the RhCl(PF3)* → RhCl* + PF3* step on Si-terminated RhSi(011), MnP prototype, with b < a < c was studied in rev-vdW-DF2 (remark: this method puts whole depositions too far uphill), where its reaction energy (each species adsorbed separately) equals 0.52 eV.